Within LAK on r2SCAN geometries, a Zn atom (neighbours O at 1.88, 1.88 and 2.01 Å; nearest metal Zn at 2.91 Å; 1.94 Å from the defect) at an O vacancy (charge +2; the missing O was bonded to 1 Ga and 2 Zn; nearest metals Zn at 1.9 Å, Zn at 2.1 Å, Ga at 2.6 Å, Ga at 3.1 Å and Zn at 3.2 Å) in a-InGaZnO (In:Ga:Zn = 1:1:2) (remark: such values missed their lab check; a learned potential made the glass) is found to have a quadrupole coupling C_Q of ⁶⁷Zn of 46.1 MHz and a field-gradient asymmetry η of 0.68.

Within scalar-relativistic r2SCAN, an isolated pair of neutral N and Ar atoms (lowest electronic state found, relative to the separate atoms) (remark: not checked against measurements) is found to have an interaction energy (0.1 Å apart) of 9425.3 eV, an interaction energy (0.125 Å apart) of 6628.4 eV, an interaction energy (0.15 Å apart) of 4907.2 eV, an interaction energy (0.2 Å apart) of 2938.8 eV, an interaction energy (0.25 Å apart) of 1870.9 eV and an interaction energy (0.3 Å apart) of 1243.0 eV.

an O₂Si≡Si• centre near the SiO$_2$/Si(110) interface (1.4 Å into the amorphous SiO2 from interface 1, total charge 0, reaction: Si• + H2O → Si-OH + H) was studied in LC-ωPBE + transition-state theory with a kT/h prefactor (remark: one path at one site in one model; the released atom ends up bonded, not free; an end point may not be fully relaxed; more than one step, with one saddle converged; not checked against measurements), where its log10 of the zero-point-corrected reverse rate per second (at 125 °C) equals -0.8 and its log10 of the zero-point-corrected reverse rate per second (at 400 °C) equals 5.0.

The reaction Cl* + H* → HCl(g) (recombinative desorption) at an adatom and the nearest rest atom (Ge-Cl and Ge-H) on Ge(111)-2×2 with adatoms, otherwise clean (1.66 nm² cell) was studied in r2SCAN+rVV10, where its Cl-H distance at the transition state (a bond that the reaction forms) equals 1.56 Å, its Ge-H distance at the transition state (a bond that the reaction breaks) equals 1.82 Å, its Ge-Cl distance at the transition state (a bond that the reaction breaks) equals 2.85 Å and its lower bound on the transition state's imaginary frequency equals 341 cm-1.

Within LAK on r2SCAN geometries, an O atom (neighbours Ga at 1.82 Å (which has 4 O), Zn at 1.91 Å (4 O), Zn at 2.01 Å (4 O); 3.04 Å from the defect) at an O vacancy holding one H (charge +1; as H on metal; the missing O was bonded to 1 Ga and 3 Zn; nearest metals Zn at 1.8 Å, Zn at 1.9 Å, Zn at 2.6 Å, Ga at 3.0 Å and In at 3.4 Å) in InGaZnO$_4$ in the amorphous phase (remark: such values missed their lab check; a learned potential made the glass) is found to have a quadrupole coupling C_Q of ¹⁷O of 4.50 MHz and a field-gradient asymmetry η of 0.80.

Within RPBE//r2SCAN+rVV10, the etch step *HfF2 + HF(g) → *HfF2-F + H (on 1 O) (HF splitting its H-F bond; once the site has reacted with 2 HF) on bare monoclinic HfO2(001) (1.06 nm² cell) (remark: not checked against measurements; other bonds change too; the surface is metastable, as it has a lower form) is found to have an energy of the same dissociation (from the separated reactants to its lowest product found, which may be bonded otherwise than in the equation) of -0.83 eV.

the gas-phase reaction Mn(tfac)2 → Mn(tfac) + tfac (tfac: trifluoroacetylacetonato) was studied in a collision-limit estimate on ωB97M-V//PBE0-D3(BJ) (remark: not checked against measurements), where its log10 of an upper bound on the high-pressure rate constant in s⁻¹ (200 °C) equals -30.3, its log10 of an upper bound on the high-pressure rate constant in s⁻¹ (300 °C) equals -21.4 and its log10 of an upper bound on the high-pressure rate constant in s⁻¹ (400 °C) equals -15.2.

Within HSE06, tungsten aluminum boride MAB phase (r2SCAN structure, axes c < a < b) is found to have a ballistic conductance per area (across the (001) plane) of 0.300 ×10¹⁵ S/m², a ballistic conductance per area (across the (100) plane) of 0.426 ×10¹⁵ S/m², a ballistic conductance per area (across the (010) plane) of 0.172 ×10¹⁵ S/m², a ballistic conductance per area (across the (110) plane) of 0.417 ×10¹⁵ S/m², a ballistic conductance per area (across the (101) plane) of 0.362 ×10¹⁵ S/m² and a ballistic conductance per area (across the (011) plane) of 0.295 ×10¹⁵ S/m².

Si migration by the vacancy mechanism in Rh in Fm-3m (on Rh's site, paired with a vacancy of Rh) was studied in optB86b-vdW on r2SCAN geometries (remark: the same calculation in r2SCAN missed its lab check on differences between solutes), where its activation energy of diffusion with equilibrium vacancies equals 3.08 eV and its activation energy of diffusion at a fixed vacancy concentration equals 1.03 eV.

The band of the umbrella of CH3 bonded to Si (3 modes per cell) at the reacting site after the step N-H* + SiMe3(NMe2) → N-SiMe3* + HNMe2 on α-cristobalite SiO2(101) with 4.9 NH2 per nm² (1.6 nm² cell) was studied in PBEsol (remark: such values missed their lab check in r2SCAN+rVV10; one of several forms of this termination; the product may have lower forms), where its harmonic wavenumber (intensity-weighted mean) equals 1199 cm-1.

Se on Al's site at the top of the slip by 1/6[11-2] on (111) in Al in Fm-3m was studied in r2SCAN, where its distance from Se to its nearest atom (on the site nearest the fault plane) equals 2.64 Å, its distance from Se to its nearest atom (far from the fault) equals 2.846 Å and its relaxation volume (far from the fault) equals 5.8 Å³.

the Ru/o-Hf$_{0.5}$Zr$_{0.5}$O$_2$/Ru stack in short circuit ((111)-oriented Pca2_1 film, (0001)-oriented metal) (6 cation planes thick, ordered alloy, hcp Ru strained to fit the film, abrupt single-domain model, polarization counted from cubic fluorite, with 1 O added for each outermost cation at its top interface, polarized away from the top interface) was studied in PBEsol on r2SCAN+rVV10 geometries (remark: not checked against measurements), where its out-of-plane electric field in the film (negative if it opposes the polarization) equals -3.2 MV/cm.

gaseous SnMe2Br (name: bromodimethyltin) was studied in r2SCAN-D4//ωB97X-D3(BJ) (remark: not checked against measurements), where its vertical ionization energy equals 7.80 eV, its adiabatic ionization energy equals 6.98 eV, its vertical electron affinity equals 1.53 eV, its adiabatic electron affinity equals 2.28 eV and its anion vertical detachment energy equals 2.64 eV.

Within r2SCAN, a Zn atom (bonded to 5 O; to 4 O without the defect; 3.75 Å from the defect) at interstitial H (charge -1; as H on metal; nearest metals In at 1.8 Å, Zn at 1.9 Å, In at 2.5 Å, In at 2.8 Å and Zn at 2.8 Å) in amorphous In-Zn oxide (In:Zn = 1:1) (remark: such values missed their lab check; a learned potential made the glass; usually not the lowest form at this charge) is found to have a quadrupole coupling C_Q of ⁶⁷Zn of -13.8 MHz and a field-gradient asymmetry η of 0.46.

A Zn atom (bonded to 4 O at 1.95 to 2.09 Å; 6.3 Å into the amorphous InGaZnO4 from the interface) in a stack of amorphous SiO2 on amorphous InGaZnO4 was studied in r2SCAN ΔSCF on HSE06 geometries (remark: atoms' shifts narrowly missed their lab check; one small model of the interface), where its core-level Zn 2p binding-energy shift (relative to the mean line inside the amorphous InGaZnO4) equals 0.20 eV.

the first intermediate in the aqueous cleavage of the Si-O bond of Si(OSiH3)2(OCH3)-OSiH3 (a cluster model of SiO2) by HF (3 further explicit waters, etchant at 1 mol/L, associative path; at this point: adduct) was studied in ωB97M-V/SMD//B3LYP-D4, where its Si-O Wiberg bond order (bond to the leaving group) equals 0.49, its intrinsic atomic orbital charge on the central Si equals 1.89 e, its intrinsic atomic orbital charge on the leaving O equals -0.96 e and its Si-F Wiberg bond order (new bond) equals 0.47.

Within r2SCAN+rVV10, the ligand transfer F* + SiHCl(CH3)2 → Cl* + SiHF(CH3)2, which hands Cl to the added Zr atom (originally bonded to 6 F) on β-ZrF$_4$(100) plus one ZrF$_4$ formula unit (1.54 nm² cell) (remark: not checked against measurements) is found to have an adsorption energy before reaction (negative if bound) of -0.69 eV, a reaction energy (from the separated reactants to the separated products) of -0.12 eV, a reaction energy (from the separated reactants to the adsorbed products, before desorption) of -0.94 eV and a desorption energy of the gaseous product of 0.82 eV.

Within r2SCAN, amorphous SiO$_2$ with one added Be atom (Fermi level at mid-gap) (remark: not checked against measurements; a learned potential made the glass; no lower charge was tried) is found to have a most stable charge state of 0.00 e.

A N atom occupying an O lattice site (NO) in B1 magnesium oxide (charge -1, no free-carrier scattering) was studied in HSE06 (partly with r2SCAN force constants) + T-matrix and Boltzmann transport (remark: the same calculation in r2SCAN missed its lab check on dopants that give free carriers; the defect's scattering is probably a little low), where its lattice thermal conductivity at 300 K (1e17 defects/cm³) equals 54.9 W/(m K), its lattice thermal conductivity at 300 K (1e18 defects/cm³) equals 54.8 W/(m K), its lattice thermal conductivity at 300 K (1e19 defects/cm³) equals 54.5 W/(m K), its lattice thermal conductivity at 300 K (1e20 defects/cm³) equals 52.0 W/(m K) and its lattice thermal conductivity at 300 K (1e21 defects/cm³) equals 40.6 W/(m K).

The band of the umbrella of CH3 bonded to Si (3 modes per cell) at the reacting site after the step O-H* + SiMe3Cl → O-SiMe3* + HCl on hydroxylated α-Al$_2$O$_3$(0001) (15.3 bridging OH/nm²) (1.4 nm² cell) was studied in r2SCAN+rVV10 (remark: not checked against measurements; the product may have lower forms), where its infrared intensity (per cell, field normal to the surface) equals 31 km/mol.

the originally adsorbate-free (111) facet of bixbyite In$_2$O$_3$ after an uptake of 3.4 HF per nm² (1.78 nm² cell) was studied in HSE06//r2SCAN+rVV10 (remark: a rebuilt layer, which a real surface needn't reach), where its shift of the vacuum level from the unmodified surface (against the potential deep in the slab) equals 0.06 eV.

Within r2SCAN, P21/c ZrO$_2$ with 6.25% of the cations replaced by Ba and 6.25% by W (stress-free, one quasi-random Zr28Ba2W2O64 cell) is found to have a mean static permittivity (at fixed strain) of 24.5, a lowest principal static permittivity (at fixed strain) of 19.8, a middle principal static permittivity (at fixed strain) of 25.3 and a highest principal static permittivity (at fixed strain) of 28.5.

Within LAK on r2SCAN geometries, an O atom (bonded to 2 Ga and 1 Zn at 1.84 to 2.04 Å) in a-InGaZnO (In:Ga:Zn = 1:1:4) (defect-free, quenched sample 3) (remark: such values missed their lab check; a learned potential made the glass) is found to have a quadrupole coupling C_Q of ¹⁷O of 4.47 MHz.

Within ωB97M-V//ωB97X-D3(BJ), gaseous BrF3 (name: bromine trifluoride) (remark: not checked against measurements) is found to have a vertical ionization energy of 12.28 eV, an adiabatic ionization energy of 11.99 eV, a vertical electron affinity of 1.48 eV and an adiabatic electron affinity of 3.30 eV.